1. Nb₃MoC₂N₂ (P3m1): SevenNet-0 (machine-learned potential) lowest optical phonon at the zone centre (negative if imaginary) 87.02 cm⁻¹
2. Ti₂Hf₂C (P3̄m1): HSEsol lowest optical phonon at the zone centre (negative if imaginary) 89.07 cm⁻¹
3. Ga₂Tl₂S₃Te (P3m1): rVV10 lowest optical phonon at the zone centre (negative if imaginary) 16.00 cm⁻¹
4. Al₂Mg₂S₃Te₂ (P3̄m1), -1.6% equibiaxial strain in (0001): rVV10 lowest optical phonon at the zone centre (negative if imaginary) 31.26 cm⁻¹
5. Hg3Sn2Se2Te3 (R3m): GGA-PBEsol lowest optical phonon at the zone centre (negative if imaginary) 17.24 cm⁻¹
6. Zn₅HgS₃Se₃ (P3m1): HSE lowest optical phonon at the zone centre (negative if imaginary) 26.81 cm⁻¹
7. BaMg2Zn2 (Cmmm): HSE lowest optical phonon at the zone centre (negative if imaginary) 54.59 cm⁻¹
8. WSi (P4/nmm), +1% uniaxial strain along [100]: HSE lowest optical phonon at the zone centre (negative if imaginary) 174.5 cm⁻¹
9. CsSiTe3 (P-1): HSE lowest optical phonon at the zone centre (negative if imaginary) 28.46 cm⁻¹
10. Cu₄AgTi (F4̄3m): EAM (force field) lowest optical phonon at the zone centre (negative if imaginary) 56.98 cm⁻¹
11. Ni₃ScMg₂ (P4/mmm): HSE12 lowest optical phonon at the zone centre (negative if imaginary) 115.4 cm⁻¹
12. SnAgKCl₆ (P312): r²SCAN lowest optical phonon at the zone centre (negative if imaginary) 17.15 cm⁻¹
13. BaCsBr₃ (Pnma), cell parameters taken from CsPbBr₃: HSE lowest optical phonon at the zone centre (negative if imaginary) 14.97 cm⁻¹
14. MnK₂Cl₄Br₂ (I4/mmm), +2.4% biaxial strain in (001), no Poisson relaxation: HSE lowest optical phonon at the zone centre (negative if imaginary) -32.52 cm⁻¹
15. Sn₃Pt₃ScLu₂Li₃ (Imm2), cell parameters taken from Li₃Lu₂ScPt₃Ge₃: r²SCAN lowest optical phonon at the zone centre (negative if imaginary) 76.35 cm⁻¹
16. Sn₂Be₂PAs₃ (C2), +1.5% equibiaxial strain in (001): HSE lowest optical phonon at the zone centre (negative if imaginary) 90.12 cm⁻¹
17. Al₄YLi (P3̄m1): PET-OMat-S (machine-learned potential) lowest optical phonon at the zone centre (negative if imaginary) 122.3 cm⁻¹
18. AlLuY₂O₆ (R3̄), +1% equibiaxial strain in (101̄0): r²SCAN lowest optical phonon at the zone centre (negative if imaginary) 133.6 cm⁻¹, mean electronic relative permittivity 3.964, long-wavelength refractive index (mean over directions) 1.991
19. Pt₁₀RhIr (I4/mmm), 1.5 GPa: GGA-PBEsol lowest optical phonon at the zone centre (negative if imaginary) 53.47 cm⁻¹
20. Ni₇Ge (Fm3̄m), +3.6% equibiaxial strain in (001): PET-OMat-S (machine-learned potential) lowest optical phonon at the zone centre (negative if imaginary) 80.86 cm⁻¹
21. Au₂LiNaF₈ (C2/m), +2.4% equibiaxial strain in (001): PBE0 lowest optical phonon at the zone centre (negative if imaginary) -106.8 cm⁻¹
22. CdO (R3m), +2% uniaxial strain along [0001]: LDA lowest optical phonon at the zone centre (negative if imaginary) 41.92 cm⁻¹
23. Ga₄ScLuS₈ (C2/m): PET-MAD-S 1.6 (machine-learned potential) lowest optical phonon at the zone centre (negative if imaginary) 56.04 cm⁻¹
24. PtSb₂ (Fm3̄m): HSE12s+SOC lowest optical phonon at the zone centre (negative if imaginary) 109.7 cm⁻¹